First-principles data

1. elementary step Ru(PF3)* → Ru* + PF3* over the (0001) facet of ruthenium with oxygen preadsorbed at 9.8 atoms nm⁻², 1.02 nm² cell: optB88-vdW//rev-vdW-DF2 (remark: the same calculation in rev-vdW-DF2 missed its lab check on clean surfaces' barriers; the barrier may be too high, as the path starts above the reactants' lowest state; the saddle has no imaginary mode on a rigid slab; the clean surface's value is doubtful) energy of the transition state less that on the clean surface, both relative to the gas 1.67 eV
2. MoOCl4(a) → MoOCl3(a) + Cl(a) on the Mo(110) surface with a preadsorbed boron density of 23.2 atoms/nm², 1.12 nm² cell: RPBE//rev-vdW-DF2 (remark: it binds differently on the clean surface; the clean surface's value is doubtful) energy of the transition state less that on the clean surface, both relative to the gas 3.57 eV